Crystal	Symmetry	System	Functional	net Bader charge on Ba in the ground state [e]
monoclinic HfO2	P21/c	Al on Hf's site next to Ba on Hf's site, charge -3, atom: Ba with 8 O at 2.39 to 3.20 Å, part of the defect	r2SCAN	1.56